Simulation summary

Mg14Ti7O12N9 (P3m1) was studied in r²SCAN, where its reflectance contrast between polarisations at 555 nm equals 3 points.
Within r²SCAN, Ca2LaN2 (P-3m1) (spin-orbit: if heavy) is found to have a ρel-ph (T = 300 K, lowest-resistivity direction) of 11.83 micro-ohm cm, a maximum-to-minimum directional resistivity ratio of 49.64, an electrical resistivity due to phonon scattering at 77 K in the Ziman approximation, using r2SCAN with any correction for spin-orbit interaction of 1.60 micro-ohm cm, a phonon-limited TCR at 300 K (r2SCAN, including any SOC correction) of 0.402 % per K, a Drude relaxation time at 300 K (r2SCAN, with any spin-orbit correction) of 55.0 fs and a Drude plasma frequency from r2SCAN, SOC-corrected where applicable of 2.25 eV.